{"formula": "gallium aluminum antimonide (GaAl₅Sb₆)", "sg": "P-4m2, no. 115", "xc": "DFT (PBEsol)", "lowest optical phonon at the zone centre (negative if imaginary) [cm⁻¹]": 43.32, "mean lattice thermal conductivity at 300 K [W/(m K)]": 30.92, "lattice thermal conductivity across the c axis at 300 K [W/(m K)]": 33.01, "lattice thermal conductivity along the c axis at 300 K [W/(m K)]": 26.75, "mean lattice thermal conductivity at 300 K with a single isotope of each element [W/(m K)]": 31.41}
{"formula": "ReCu₄In intermetallic", "sg": "F-43m, no. 216", "xc": "GAM", "volume [Å³ per atom]": 14}